First-principles data

According to r²SCAN, Ba5Pt3 [C2/m] has a ρ of 7.49 g/cm^3, an energy above the convex hull of competing phases of 59 meV/atom, a cohesive energy of 4.10 eV per atom and an electronic density of states at the Fermi level N(EF) of 0.59 per eV per atom.

At the the study of adsorption in HSE06 (starting from r2SCAN's structures) level, a (010) slab of BaNb2O6 [Pbam] shows a HSE06 adsorption energy of OH of 2.11 eV.

According to r²SCAN, Co8CP24 [Pmmm] (no spin) has a ΔHf of -0.4 eV per atom.

According to GGA-PBEsol, a (110) slab of Sc2OsIr [Fm-3m] has a surface energy σ of 2.3 J m-2.

At the HSE level, zinc-blende CdS [F-43m] shows a calculated minimum vertical gap between the valence and conduction bands of 2.14 eV and a calculated electronic band gap Eg with SOC included of 2.12 eV. When it is measured, the band gap is 2.42 eV (sphalerite, 298 K) and the band gap is 2.5 eV (cubic, 298 K).

At the r²SCAN level, Sc6Te2Se [C2/m] shows a ΔHf of -1.0 eV per atom.

According to r2SCAN+rVV10, a V_Mg (q = 0) center in beta-Mg3Sb2 has a change in net magnetic moment per vacancy of 1.37 Bohr magnetons.

According to r2SCAN+D4, BiSbTe2S [R3m] has a net spin moment of 0.0 μB/atom.

At the r²SCAN level, MgCrO4 [C2/m] shows a net spin moment of 0.0 μB/atom.

At the r2SCAN+rVV10 level, PdAl31Bi16P16 [C2] shows a shear modulus of 33 GPa and a Young modulus of 85 GPa.

At the r²SCAN level, a (01-1) slab of Be8Sn7GeAs12P4 [P1] (remark: may be polar) shows a surface energy σ of 0.9 J m-2.

At the r²SCAN level, CdGaPS [Pca21] shows a cell volume per atom of 23 A^3/atom.